{"formula": "CrAuSe4", "sg": "P2/m", "xc": "r2SCAN+rVV10", "formation energy [eV/atom]": -0.40}
{"formula": "beryllium zinc sulfide (BeZn2S3)", "sg": "P3m1, #156", "case": "P = 1 GPa", "xc": "DFT (PBEsol)", "static dielectric constant": 8.5}
{"formula": "Li3Cs2At5", "sg": "C2/m, #12", "case": "biaxial ε_∥ = +2.4%, (100) plane", "xc": "HSE06 hybrid DFT", "remark": "without LO-TO splitting", "top zone-centre optical mode [cm^-1]": 277}
{"formula": "GeO", "sg": "I4/m", "xc": "r2SCAN+rVV10", "remark": "without LO-TO splitting", "top zone-centre optical mode [cm^-1]": 624}